* TiO [R-3, no. 148]: r²SCAN ρ 4.99 g/cm3, cohesive energy per atom 6.48 eV per atom, electronic DOS g(E_F) 0.463 per eV per atom [experiment: TiO (cubic, Fm-3m): cohesive energy 6.4335 eV per atom (0 K); TiO (phase not stated): density 4.95 g/cm³ (298 K)]
* ScNi [Pm-3m, no. 221]: r²SCAN ρ 5.53 g/cm3, energy relative to the most stable decomposition products -48 meV atom⁻¹, cohesive energy per atom 4.81 eV per atom, electronic DOS g(E_F) 0.65 per eV per atom
* LuCdAsSe [P63mc]: r2SCAN+rVV10 ρ 7.21 g/cm3, energy relative to the most stable decomposition products 33 meV atom⁻¹, cohesive energy per atom 4.11 eV per atom
* L12 ZrIr3 [Pm-3m]: r²SCAN ρ 17.92 g/cm3, energy relative to the most stable decomposition products -129 meV atom⁻¹, cohesive energy per atom 7.57 eV per atom, electronic DOS g(E_F) 0.63 per eV per atom
* MoHgB [Imma, no. 74]: r²SCAN ρ 11.78 g/cm3, cohesive energy per atom 4.16 eV per atom, electronic DOS g(E_F) 0.38 per eV per atom
* CeGeO4 [I41/amd]: r²SCAN ρ 5.64 g/cm3, cohesive energy per atom 5.93 eV per atom
* Li₁₈Be₈O₁₇ [C2, no. 5]: r²SCAN ρ 2.31 g/cm3, cohesive energy per atom 4.82 eV per atom
* Sc₃O₄ [Cmcm, no. 63]: r²SCAN ρ 4.26 g/cm3, energy relative to the most stable decomposition products 54 meV atom⁻¹, cohesive energy per atom 6.97 eV per atom, electronic DOS g(E_F) 0.20 per eV per atom
* BaFeO₃ [R3m, no. 160]: r2SCAN+U ρ 6.08 g/cm3, energy relative to the most stable decomposition products -31 meV atom⁻¹ [experiment: BaFeO3 (perovskite type): density 6.303 g/cm³ (X-ray cell volume)]
* W₂Mo₂C₃ [P6₃/mmc, no. 194]: r²SCAN ρ 12.51 g/cm3, energy relative to the most stable decomposition products 92 meV atom⁻¹, cohesive energy per atom 7.21 eV per atom, electronic DOS g(E_F) 0.29 per eV per atom
* SnOF₂ [C2/c, no. 15]: r2SCAN+rVV10 ρ 5.46 g/cm3, energy relative to the most stable decomposition products 52 meV atom⁻¹, cohesive energy per atom 4.37 eV per atom [experiment: SnOF2 (cubic): density 4.77 g/cm³]
* Mg7Zn8AlOF31 [Cm]: r2SCAN+rVV10 ρ 4.16 g/cm3, energy relative to the most stable decomposition products 27 meV atom⁻¹, cohesive energy per atom 4.46 eV per atom
* CsHfReN₄ [P6₃, no. 173]: r2SCAN+rVV10 ρ 6.21 g/cm3, cohesive energy per atom 5.76 eV per atom
* Cu5Ge2 [R-3m]: r²SCAN ρ 8.11 g/cm3, energy relative to the most stable decomposition products 112 meV atom⁻¹, cohesive energy per atom 3.78 eV per atom, electronic DOS g(E_F) 0.35 per eV per atom
* CsRbPdGe₂ [P4₂/mcm, no. 132]: r2SCAN+rVV10 ρ 4.41 g/cm3, energy relative to the most stable decomposition products 293 meV atom⁻¹, cohesive energy per atom 2.89 eV per atom, electronic DOS g(E_F) 0.51 per eV per atom
* CrSiO₃ [Pnma, no. 62]: r2SCAN+U ρ 3.88 g/cm3, energy relative to the most stable decomposition products 110 meV atom⁻¹